DFT results

| crystal | symmetry | system | functional | remark | minimum Nb–Nb nearest-neighbor distance [angstrom] | smallest separation between any niobium atom and its nearest silicon neighbour [angstrom] | minimum Si–Si nearest-neighbor distance [angstrom] |
|---|---|---|---|---|---|---|---|
| NbSi₂ | P6₂22, hexagonal | randomly located silicon vacancy defects (V_Si), defect-to-lattice-site ratio 12.2:100, corresponding to 18% of the silicon positions | PBEsol | many defects may have changed form on relaxing; not fully relaxed | 2.74 | 2.42 | 2.38 |